{"compound": "ordered HgBr₀.₅I₀.₅", "space_group": "I4mm", "method": "DFT-PBEsol", "computed lowest direct band-gap energy E_dir [eV]": 2.140}